First-principles data

titanium orthosilicate [Cmmm, No. 65]
functional: PET-MAD-S 1.6 (machine-learned potential)
G_VRH: 150.4 GPa
Hill-averaged Young's modulus: 377.2 GPa
Poisson's ratio νH in the Hill approximation: 0.254
isotropic aggregate VP: 10.33 km/s
speed of sound (shear waves, polycrystal): 5.934 km/s
Debye temperature from elastic wave velocities: 941.0 K

Cs3NbO2S2 [Imm2, No. 44]
functional: PET-OMat-S (machine-learned potential)
G_VRH: 8.20 GPa
Hill-averaged Young's modulus: 19.70 GPa
Poisson's ratio νH in the Hill approximation: 0.202
isotropic aggregate VP: 2.623 km/s
speed of sound (shear waves, polycrystal): 1.603 km/s
Debye temperature from elastic wave velocities: 156.4 K

Ba6Bi2SbBr3 [C2/m, No. 12]
functional: SevenNet-0 (machine-learned potential)
G_VRH: 15.80 GPa
Hill-averaged Young's modulus: 41.75 GPa
frequency of the highest optical mode at Γ in the computed cell: 134.9 1/cm
alloy formation enthalpy from the R-3m parent compounds Ba2SbBr and Ba2BiBr: -0.016 meV per atom
Poisson's ratio νH in the Hill approximation: 0.321
isotropic aggregate VP: 3.385 km/s

ZrNb2Si2C5 [R3m]
functional: PET-OMat-S (machine-learned potential)
remark: doubtful: the cell is unstable against strain in DFT
G_VRH: 50.53 GPa
Hill-averaged Young's modulus: 138.1 GPa
elastic modulus C11: 282.6 GPa
elastic modulus C12: 107.4 GPa
elastic modulus C13: 115.3 GPa
elastic modulus C33: 318.1 GPa

Cr3Si-type Nb3Sb, at a pressure of 8 GPa
functional: PET-OMAD-S (machine-learned potential)
G_VRH: 96.56 GPa
Hill-averaged Young's modulus: 249.8 GPa
elastic modulus C11: 363.7 GPa
elastic modulus C12: 120.4 GPa
elastic modulus C44: 82.67 GPa
Poisson's ratio νH in the Hill approximation: 0.293

AgAl7 [P4/mmm]
functional: PET-OMAD-S (machine-learned potential)
G_VRH: 32.14 GPa
Hill-averaged Young's modulus: 85.47 GPa
elastic modulus C11: 119.9 GPa
elastic modulus C12: 65.27 GPa
elastic modulus C13: 65.10 GPa
elastic modulus C33: 122.6 GPa

LiYAuIn [F-43m, No. 216]
functional: vdW-DF
G_VRH: 33.90 GPa
Hill-averaged Young's modulus: 88.21 GPa
elastic modulus C11: 99.07 GPa
elastic modulus C12: 61.28 GPa
elastic modulus C44: 50.12 GPa
Poisson's ratio νH in the Hill approximation: 0.301

Hf2MoIn [P4/mmm]
functional: PET-OMat-S (machine-learned potential)
G_VRH: 56.10 GPa
Hill-averaged Young's modulus: 145.0 GPa
elastic modulus C11: 196.3 GPa
elastic modulus C12: 90.59 GPa
elastic modulus C13: 87.31 GPa
elastic modulus C33: 141.2 GPa

sodium aluminum molybdate [P-3m1, No. 164]
functional: PBEsol
G_VRH: 28.52 GPa
Hill-averaged Young's modulus: 72.37 GPa
elastic modulus C11: 144.4 GPa
elastic modulus C12: 67.26 GPa
elastic modulus C13: 22.23 GPa

BaCuBiSe3 [P2_1/m, No. 11]
functional: PET-MAD-S 1.6 (machine-learned potential)
G_VRH: 21.43 GPa
Hill-averaged Young's modulus: 54.51 GPa
Poisson's ratio νH in the Hill approximation: 0.272
isotropic aggregate VP: 3.293 km/s
speed of sound (shear waves, polycrystal): 1.843 km/s
Debye temperature from elastic wave velocities: 200.3 K

RbCdYBr6 [P312, No. 149]
functional: PBEsol
G_VRH: 4.58 GPa
Hill-averaged Young's modulus: 12.21 GPa
elastic modulus C11: 26.12 GPa
elastic modulus C12: 13.62 GPa
elastic modulus C13: 9.39 GPa

Zn2GeTe4 [I-42m, No. 121]
functional: MACE-MPA-0+D3(BJ) (machine-learned potential)
G_VRH: 12.47 GPa
Hill-averaged Young's modulus: 33.08 GPa
elastic modulus C11: 40.54 GPa
elastic modulus C12: 24.60 GPa
elastic modulus C13: 29.38 GPa
elastic modulus C33: 39.01 GPa